Simulation summary

Within PBEsol, Li on In's site in ZnInGaO4 in R3m (ordered model, charge -2) (remark: rough, as an atom is too loosely held to be harmonic) is found to have an on-site force constant of Li (softest direction) of 1.3 eV/Å², an on-site force constant of Li (intermediate direction) of 2.1 eV/Å² and an on-site force constant of Li (stiffest direction) of 2.1 eV/Å².
The reaction O-H* + MoCp2H2 → O-MoH(C5H5)2* + H2 (MoCp2H2 = bis(cyclopentadienyl)dihydridomolybdenum) at a full inhibitor layer of (dimethylamino)trimethylsilane (bound by SiMe3(NMe2) + H* → SiC3H9* + C2H7N; 2.8 per nm²) on amorphous SiO2 with 4.1 OH per nm² (1.45 nm² cell, gas at 10 Pa) was studied in transition-state theory on ωB97M-V//r²SCAN+rVV10 (remark: not checked against measurements; from a constrained structure, not a true saddle; one patch of a glass that a learned potential made; the slab has a lower form; with estimated vibrations), where its log10 of the rate constant of the reaction from the adsorbed state in s⁻¹ (250 °C) equals -22.5.
Within transition-state theory on r²SCAN+rVV10, the reaction Ti(NMe2)4 → Ti(NMe2)3* + NMe2* (Ti(NMe2)4 = tetrakis(dimethylamido)titanium) on bare Ru(0001) slab (surface cell area 1.01 nm², p = 10 Pa) (remark: this method missed its lab check on sticking probabilities; crowded by its periodic images; with estimated vibrations) is found to have a log10 of the prefactor of the reaction from the adsorbed state in s⁻¹ (250 °C) of 13.1 and a log10 of the rate constant of the reaction from the adsorbed state in s⁻¹ (250 °C) of 6.3.
Within r²SCAN+rVV10, a-Si3N4 with mixed NH2/NH termination (restructured, 1.7 NH2 groups/nm² exchanged for Br) (1.16 nm² slab cell) (remark: one patch of a glass that a learned potential made) is found to have a highest occupied level of the slab's upper half (relative to vacuum) of -5.66 eV and a lowest unoccupied level of the slab's upper half (relative to vacuum) of -1.34 eV.